Simulation summary

- Mg6MnGa2, (10-10) film, about 14 Å thick (on the ordered crystal's own axes), with In for the outermost Ga: LDA net magnetic moment 0.39 μB per atom
- HoH2O2Cl (P21/m): r2SCAN net magnetic moment 0.67 μB per atom
- FeRh5Ga4(110) surface (No. 123), film thickness 8.4 Å: HSEsol net magnetic moment 0.45 μB per atom
- Fe6In2SnPb3 (No. 44): HSE06 (remark: not the ground state) net magnetic moment 1.42 μB per atom
- Ra2LaOsO6 (No. 225): TM (remark: not the ground state) net magnetic moment 0.30 μB per atom
- K2UBr6 (No. 225): HSE06 net magnetic moment 0.22 μB per atom
- PrCd2(10-10) surface (No. 191), film thickness 8.8 Å: LDA (VWN) net magnetic moment 0.98 μB per atom
- Mn3Sn(0001) surface (No. 194), film thickness 8.5 Å: LDA net magnetic moment 1.39 μB per atom
- Co2Ni3Cu (P-3m1), (0001) surface, 6.1 Å film: PBEsol net magnetic moment 0.93 μB per atom
- Gd3YSc4O12 (No. 6): PBEsol+SOC net magnetic moment 1.04 μB per atom
- CoPt2Ni3(010) surface (No. 8), film thickness 3.9 Å: PBEsol net magnetic moment 0.87 μB per atom
- FeCo3Pt4Ni6 (Pm): HSE06 net magnetic moment 1.09 μB per atom
- U2O2Te (No. 139): r2SCAN net magnetic moment 1.20 μB per atom
- PtPd4Ni4 (No. 139): HSE06 net magnetic moment 0.61 μB per atom
- CrCoB(110) surface (No. 69), film thickness 3.5 Å: PBEsol (remark: doubtful) net magnetic moment 0.32 μB per atom
- PuOCl(100) surface (No. 129), film thickness 5.9 Å: HISS net magnetic moment 1.67 μB per atom